Calculations on the Ba₂Ge₂O₈Ti(110) surface (space group P4bm, no. 100) (terminated by half a plane of O over Ti₂O₂ and, on the other side, terminated by half a plane of O over Ba) with r2SCAN yield a mean specific surface energy of 1.02 J m-2, a filled surface-state position with respect to the VB maximum of 0.66 eV, an E_CBM − E_SS (lowest unoccupied surface state) of 0.64 eV and an azimuthally averaged mean surface stress (tensile > 0) of -0.3 N/m. Calculations on interstitial Dy in TlDySe2 (space group R-3m) with r2SCAN+rVV10 with HSE06 band edges yield a photoluminescence linewidth at 300 K for recombination of a conduction-band electron with the defect in charge state +2 of 0.34 eV. Calculations on a La antisite on the Ag site (LaAg) in AgLa₃O₆ (space group P2/m, no. 10) with r2SCAN with HSE06 band edges yield a charge-state transition level (3+/2+) referenced to the VBM of 0.57 eV, a charge-state transition level (3+/2+) under the CBM of 1.90 eV, a charge-state transition level (2+/0) referenced to the VBM of 0.83 eV and a charge-state transition level (2+/0) under the CBM of 1.64 eV. With r2SCAN, we obtain for the Bi₂InMg₉(001) surface (space group P4/mmm, no. 123) (terminated by MgBi over 2 Mg) an electron work function of 3.69 eV.